DFT results

hybrid DFT (HSE06) predicts that Rb3LuH6 [P21/c] has a theoretical least direct gap of 4.17 eV, a theoretical band gap with spin-orbit coupling of 4.08 eV, a density of 3.33 g/cm³ and an energy above competing phases of 59 meV/atom.
hybrid DFT (HSE06) gives Cd2TaN3 [Cmc21] a theoretical least direct gap of 2.95 eV and a theoretical band gap with spin-orbit coupling of 2.23 eV.
r2SCAN0 gives vaterite lutetium orthoborate [C2/c] a theoretical least direct gap of 8.58 eV, a theoretical band gap with spin-orbit coupling of 8.49 eV, a density of 7.51 g/cm³ and an energy above competing phases of -52 meV/atom. In experiments on LuBO3 (phase not stated), the density is 6.9 g/cm³.
hybrid DFT (HSE06) gives BeSiAs2 [Pna21] a theoretical least direct gap of 1.76 eV.
hybrid DFT (HSE06) gives erbium oxyorthosilicate [C2/c] (remark: 4f levels left out) a theoretical least direct gap of 6.11 eV and a theoretical band gap with spin-orbit coupling of 5.92 eV.
hybrid DFT (HSE06) predicts that BaZn(O2)2 [I-42d] has a theoretical least direct gap of 4.63 eV and a theoretical band gap with spin-orbit coupling of 4.63 eV.
hybrid DFT (HSE06) gives Ac2MgHfTe6 [P21/c] a theoretical least direct gap of 1.58 eV.
r2SCAN+D4 gives bismuthyl fluoride [Pnma] a theoretical least direct gap of 3.93 eV. In experiments on BiOF (P4/nmm), the band gap is 3.6 eV (direct).